DFT results

formula  space group  system  functional  result
HfW3C2As2  P3m1  on the lattice of HfTa3C2As2  vdW-DF3-opt1  density of states within about 0.2 eV of the Fermi level 0.505 states/eV per atom
hcp barium  P63/mmc  started as hcp  HSE06  density of states within about 0.2 eV of the Fermi level 1.135 states/eV per atom
MnNiO2  Cmmm  at 4 GPa  r2SCAN  density of states within about 0.2 eV of the Fermi level 0.411 states/eV per atom; spin polarisation near the Fermi level 29.23 %; largest spin moment on one atom 4.288 μB
MgZrAg  P63/mmc  -  LAK  density of states within about 0.2 eV of the Fermi level 0.535 states/eV per atom